Calculated properties

Calculations on the Ag5Se4 (101) surface (I4/m, #87) (11.8 Å slab) with DFT-r2SCAN (remark: doubtful: it includes the strain energy of another functional's geometry) yield a surface formation energy of 0.08 J/m².
With r2SCAN+SOC, we obtain for a nanosheet of TaNbAgS4 (remark: doubtful) a work function φ of 5.92 eV.
Calculations on a Ta-for-Mn substitution (Ta_Mn) in Ge2MnSe4 (R-3m, #166) (1 out of 4) with rVV10 yield a substitutional energy of -0.47 eV.
Calculations on NbMoCr2C2 (P4mm, #99) with DFT-PBEsol yield a cell volume per atom of 11.0 Å³ per atom.
Calculations on Ge substituting for Sn (site 2 of 2) in Sr9Sn3O2 (P-3m1) (1 in 6) with DFT-r2SCAN yield a substitutional energy of 0.72 eV.
With DFT-HSE06, we obtain for a Co-for-Sn substitution (Co_Sn) in Au5Sn (R32, #155) (1 out of 4) a spin polarisation in the vicinity of the Fermi level of -0.38 %, a total spin moment ms of the cell of 2.057 μB and a maximum local spin moment of 2.101 μB.
With DFT (LDA), we obtain for a neutral Zr vacancy (next to 3 S and 3 Se) in Zr2Sn3S5Se5 (P3m1) (45-atom cell, from the pure elements) (remark: doubtful: it includes the strain energy of another functional's geometry) a ΔEf of 6.77 eV.
With DFT-r2SCAN, we obtain for Ru3Pt2CuAl2 (P4/mmm) a N(E) within ~0.4 eV of EF of 0.848 states/eV per atom.
Calculations on the Bi3GaO6 (001) surface (P21/c, #14) (8.1 Å slab) with DFT-PBEsol yield an EA of 2.77 eV.
Calculations on a neutral S vacancy (site 2 of 4) in a sheet of Hf3PtS8 (36-atom cell) with DFT-r2SCAN yield an EA of 4.96 eV.
With DFT-HSE06, we obtain for the LiCdPSe4 (100) surface (I-4, #82) (6.2 Å slab) an ionization potential (IP) of 6.56 eV.
With PBEsol+D3, we obtain for Ag3Sn (P63/mmc, #194) (remark: doubtful: it includes the strain energy of another functional's geometry) a formation enthalpy of -0.02 eV/atom. Experimentally, Ag3Sn (Pmmn) has a formation enthalpy of -16.8 kJ/mol (298 K).
Calculations on Ti6InSb2 (P-62m, #189) with DFT-r2SCAN yield a cell volume per atom of 19.0 Å³ per atom.
Calculations on a neutral Ti monovacancy (v_Ti) (site 1 of 2) in ScTi2VO6 (R3, #146) (40 atoms per supercell) with DFT-r2SCAN yield a N(E) within ~0.4 eV of EF of 0.218 states/eV per atom, a spin polarisation in the vicinity of the Fermi level of 50.21 %, a total spin moment ms of the cell of 12 μB and a maximum local spin moment of 2.095 μB.
Calculations on the (11-20) surface of TiNbMo4Ru2 (R-3m) (11.0 Å film) with DFT-PBEsol yield a surface formation energy of 2.66 J/m².
Calculations on a neutral H interstitial in HAlSO5 (C2/c) (32-atom cell, from the pure elements) with PET-OMat-S (machine-learned potential) (remark: doubtful: the cell's symmetry or starting geometry may have kept it from a lower structure) yield a ΔEf of 1.04 eV.
Calculations on a neutral Ca monovacancy (V_Ca) in Ca2YAu3 (Cmmm, #65) (24 atoms per supercell) with DFT-PBEsol yield a N(E) within ~0.4 eV of EF of 0.652 states/eV per atom.
With PBEsol+SOC, we obtain for a Ce-for-Sr substitution (Ce_Sr) in strontium stannate (SrSnO3) (Imma, #74) (Ce doping level: 25%) (remark: doubtful: the moment doesn't fit the electron count, so bands are partly filled on this k-mesh) a total spin moment ms of the cell of 0.911 μB, a maximum local spin moment of 0.869 μB and a largest absolute orbital contribution to an atom's magnetic moment of 0.710 μB.
Calculations on the Ti6C3O2 (110) surface (C2/m, #12) (8.7 Å slab) with TM (remark: doubtful: it includes the strain energy of another functional's geometry) yield a surface formation energy of 3.08 J/m².
Calculations on the CaAg2S2 (11-20) surface (P-3m1, #164) (4.1 Å slab) with DFT-HSE06 yield an ionization potential (IP) of 5.27 eV.
Calculations on a (001) surface slab of YZn3 (thickness ≈ 10 Å, Li substituted for the outermost Zn) with DFT-r2SCAN yield a N(E) within ~0.2 eV of EF of 0.531 states/eV per atom.
Calculations on BaY2SeS2 (C2/m, #12) with DFT-r2SCAN yield an average nearest-neighbor distance around S (CN = 6) of 2.895 Å and an average nearest-neighbor distance around Se (CN = 6) of 3.030 Å.
Calculations on NbNO (C2/m, #12) with DFT-r2SCAN yield a formation enthalpy of -1.99 eV/atom.
Calculations on Ca2PbI6 (P-31m, #162) with vdW-DF3-opt1 (remark: doubtful: it includes the strain energy of another functional's geometry) yield a formation enthalpy of -1.66 eV/atom.